With PBE, we obtain for neutral N_i in monoclinic ordered Sc0.25In0.5Al0.25N (C2/m) (32-atom supercell, elemental reference states) (remark: doubtful: it includes the strain energy of another functional's geometry) a formation enthalpy of 2.87 eV.
Calculations on neutral W_Se in hexagonal WSSe (P-6m2) (24-atom supercell, elemental reference states) with rev-vdW-DF2 yield a formation enthalpy of 5.73 eV.
With SevenNet-l3i5 (machine-learned potential), we obtain for neutral V_Nb in cubic Co4NbTi (F-43m) (24-atom supercell, elemental reference states) a formation enthalpy of 2.22 eV.
With SevenNet-l3i5 (machine-learned potential), we obtain for neutral Hf_Ti (site 2 of 2) in monoclinic TaTi2HfSi8 (Pm) (24-atom supercell, elemental reference states) a formation enthalpy of 0.03 eV.
Calculations on neutral V_Si (site 2 of 3) in monoclinic SiC (C2) (30-site supercell, μ_C at the C-rich limit) with LDA (remark: doubtful: it includes the strain energy of another functional's geometry) yield a formation enthalpy of 0.43 eV.
Calculations on a neutral B vacancy in Fe3CoB2 (Fmm2) (under +1.6% of biaxial strain in the (010) plane ({110} on the underlying tetragonal axes), 24-atom cell, from the pure elements) with MACE-MPA-0 (machine-learned potential) yield a formation enthalpy of 1.64 eV.
Calculations on neutral Cu_i in rhombohedral Zr3Si3N8 (R3) (28-atom supercell, elemental reference states) with r2SCAN (remark: doubtful: it includes the strain energy of another functional's geometry) yield a formation enthalpy of 3.65 eV.
Calculations on neutral V_Pb in hunchunite (PbAu2) (24-site supercell, μ_Pb at the Pb-rich limit) with PET-OMat-S (machine-learned potential) yield a formation enthalpy of 0.59 eV.
Calculations on neutral V_Zn (site 1 of 4) in trigonal Zn4Cd2Se3Te3 (P3m1) (36-atom supercell, elemental reference states) with PBEsol yield a formation enthalpy of 2.17 eV.
Calculations on a neutral As vacancy (next to 3 Ga and 1 In) in In4Ga2P3As3 (Cm) (36-atom cell, from the pure elements) with PBEsol (remark: doubtful) yield a formation enthalpy of 2.54 eV.
With PBEsol, we obtain for neutral V_Si (site 2 of 2) in rhombohedral ordered Cd0.5Zn0.5SiO3 (R3) (40-atom supercell, elemental reference states) (remark: doubtful) a formation enthalpy of 13.63 eV.
With PBEsol, we obtain for neutral V_Ga (next to 1 Ga and 3 S) in a sheet of ordered GaSe0.5S0.5 (36-atom supercell, elemental reference states) a formation enthalpy of 2.27 eV.